Al3FeY10 (space group P63/mmc, no. 194)
functional: DFT (r2SCAN)
mean Bader basin volume (Y): 23.2 Å³
mean Bader basin volume (Fe): 34.2 Å³
mean Bader basin volume (Al): 36.2 Å³

GaSr3N3 (space group R3m, no. 160)
functional: DFT (r2SCAN)
mean Bader basin volume (Sr): 19.6 Å³
mean Bader basin volume (Ga): 15.0 Å³
mean Bader basin volume (N): 21.8 Å³

Zn3Cu (space group Pmmn, no. 59)
functional: DFT (r2SCAN)
mean Bader basin volume (Cu): 13.2 Å³
mean Bader basin volume (Zn): 13.1 Å³

K2Ce2PuS6 (space group C2/m)
functional: r2SCAN+rVV10
mean Bader basin volume (K): 22.1 Å³
mean Bader basin volume (Ce): 19.5 Å³
mean Bader basin volume (Pu): 20.4 Å³
mean Bader basin volume (S): 35.0 Å³

V8Ta3Zr (space group P3m1, no. 156)
functional: DFT (r2SCAN)
mean Bader basin volume (Zr): 14.7 Å³
mean Bader basin volume (Ta): 18.8 Å³
mean Bader basin volume (V): 14.0 Å³

Sc3ZrGa12 (space group P4/mmm)
functional: DFT (r2SCAN)
mean Bader basin volume (Sc): 11.2 Å³
mean Bader basin volume (Zr): 15.0 Å³
mean Bader basin volume (Ga): 18.5 Å³

BiIr2Zr2Sb (space group Pm, no. 6)
functional: DFT (r2SCAN)
mean Bader basin volume (Zr): 14.7 Å³
mean Bader basin volume (Ir): 25.4 Å³
mean Bader basin volume (Bi): 25.8 Å³
mean Bader basin volume (Sb): 24.1 Å³

AuThSi (space group P-6m2, no. 187)
functional: DFT (r2SCAN)
mean Bader basin volume (Th): 22.6 Å³
mean Bader basin volume (Au): 25.8 Å³
mean Bader basin volume (Si): 18.4 Å³

Ca2BiNiO6 (space group P21/m)
functional: r2SCAN+U
mean Bader basin volume (Ca): 11.4 Å³
mean Bader basin volume (Ni): 8.3 Å³
mean Bader basin volume (Bi): 12.1 Å³
mean Bader basin volume (O): 13.2 Å³

BeHgTe2 (space group Pmc21, no. 26)
functional: r2SCAN+rVV10
mean Bader basin volume (Hg): 28.2 Å³
mean Bader basin volume (Be): 3.2 Å³
mean Bader basin volume (Te): 40.1 Å³

Al8YLa3 (space group P3m1, no. 156)
functional: DFT (r2SCAN)
mean Bader basin volume (La): 23.5 Å³
mean Bader basin volume (Y): 17.6 Å³
mean Bader basin volume (Al): 21.9 Å³

SrSn(IO3)6 (space group R-3)
functional: DFT (r2SCAN)
mean Bader basin volume (Sr): 16.8 Å³
mean Bader basin volume (Sn): 10.1 Å³
mean Bader basin volume (I): 16.0 Å³
mean Bader basin volume (O): 14.2 Å³

Rb2Ag2NpTe4 (space group C2/m)
functional: r2SCAN+rVV10
mean Bader basin volume (Rb): 28.9 Å³
mean Bader basin volume (Ag): 22.1 Å³
mean Bader basin volume (Np): 22.2 Å³
mean Bader basin volume (Te): 43.2 Å³

SnAgLa3S7 (space group P63, no. 173)
functional: DFT (r2SCAN)
mean Bader basin volume (Ag): 18.4 Å³
mean Bader basin volume (La): 21.0 Å³
mean Bader basin volume (Sn): 16.6 Å³
mean Bader basin volume (S): 27.2 Å³

TiCu3FrS4 (space group P21/m, no. 11)
functional: DFT (r2SCAN)
mean Bader basin volume (Fr): 43.3 Å³
mean Bader basin volume (Cu): 13.1 Å³
mean Bader basin volume (Ti): 9.8 Å³
mean Bader basin volume (S): 28.7 Å³

GaRh2La (space group Pmmn, no. 59)
functional: DFT (r2SCAN)
mean Bader basin volume (La): 21.6 Å³
mean Bader basin volume (Rh): 20.5 Å³
mean Bader basin volume (Ga): 15.0 Å³

C10H8Cl2CoN2 (space group P-1, no. 2)
functional: r2SCAN+rVV10
mean Bader basin volume (N): 12.5 Å³
mean Bader basin volume (H): 6.0 Å³
mean Bader basin volume (Co): 11.1 Å³
mean Bader basin volume (C): 10.2 Å³
mean Bader basin volume (Cl): 32.0 Å³

C13H20ClN3O2 (space group P-1)
functional: r2SCAN+rVV10
mean Bader basin volume (C): 8.7 Å³
mean Bader basin volume (H): 5.7 Å³
mean Bader basin volume (O): 16.2 Å³
mean Bader basin volume (N): 14.5 Å³
mean Bader basin volume (Cl): 35.8 Å³

Mo6VNb (space group Amm2, no. 38)
functional: DFT (r2SCAN)
mean Bader basin volume (Nb): 14.2 Å³
mean Bader basin volume (V): 11.0 Å³
mean Bader basin volume (Mo): 16.6 Å³

Rb3Mn2Br5Cl2 (space group I4/mmm)
functional: r2SCAN+U+rVV10
mean Bader basin volume (Rb): 29.3 Å³
mean Bader basin volume (Mn): 11.8 Å³
mean Bader basin volume (Br): 35.4 Å³
mean Bader basin volume (Cl): 38.4 Å³

La5Pd2O12 (space group C2/m)
functional: DFT (r2SCAN)
mean Bader basin volume (La): 18.9 Å³
mean Bader basin volume (Pd): 10.9 Å³
mean Bader basin volume (O): 14.6 Å³

Ce2H2ICl3 (space group P3m1, no. 156)
functional: r2SCAN+rVV10
mean Bader basin volume (Ce): 19.2 Å³
mean Bader basin volume (H): 8.1 Å³
mean Bader basin volume (I): 41.8 Å³
mean Bader basin volume (Cl): 30.7 Å³

AuCu3-type Pt3Y
functional: DFT (r2SCAN)
mean Bader basin volume (Y): 12.1 Å³
mean Bader basin volume (Pt): 18.9 Å³

Zn2AgTi (space group P4/mmm, no. 123)
functional: DFT (r2SCAN)
mean Bader basin volume (Ti): 12.3 Å³
mean Bader basin volume (Ag): 17.4 Å³
mean Bader basin volume (Zn): 16.1 Å³